DFT results

r2SCAN+rVV10 gives the band of the bend of OH bonded to two Zn (the higher in wavenumber of 2 such; one mode per cell) at the reacting site after the step O-H* + SiH3(NiPr2) → O-SiH3* + HNiPr2 on amorphous InGaZnO4 with 6.9 OH per nm² (1.2 nm² cell) (remark: not checked against measurements; one small patch, and a learned potential made the glass; the product may have lower forms) an infrared intensity (per cell, field normal to the surface) of 0.4 km/mol.
rev-vdW-DF2 predicts that the band of the Si-N stretch of NH2 bonded to Si (2 modes per cell) at the reacting site after the step N-H* + SiMe3(NMe2) → N-SiMe3* + HNMe2 on (2×1)-reconstructed Si(100) surface with each dimer capped by one NH₂ and one H and all NH₂ on the same side of the row (simulation cell of 1.2 nm²) (remark: not checked against measurements; the product may have lower forms) has an infrared intensity (per cell, field normal to the surface) of 14 km/mol.
PBEsol predicts that the band of the O-H stretch of hydrogen-bonded OH bonded to two Hf (the lower in wavenumber of 2 such; one mode per cell) at the reacting site after the step O-H* + Si(nPr)Cl3 → O-Si(nPr)Cl2* + HCl on hydroxylated m-HfO₂(1̄11) with 2.3 terminal and 2.3 bridging OH groups per nm² (simulation cell of 1.3 nm²) (remark: not checked against measurements; the product may have lower forms) has an infrared intensity (per cell, field normal to the surface) of 21 km/mol.
rev-vdW-DF2 predicts that the band of the Si-N stretch of NH2 bonded to Hf and Si (the lower in wavenumber of 2 such; one mode per cell) at the reacting site after the step N-H* + N-Hf(NH2)3* → (N)2Hf(NH2)2* + NH3 (earlier: HfCl4 binds at N-H and loses Cl as HCl, then NH3 replaces the grafted group's Cl with NH2, releasing HCl (three times)) on β-phase Si₃N₄ (0001) surface with areal densities of 6.0 NH₂/nm² and 6.0 NH/nm² (simulation cell of 1.5 nm²) (remark: not checked against measurements; the product may have lower forms) has an infrared intensity (per cell, field normal to the surface) of 26 km/mol.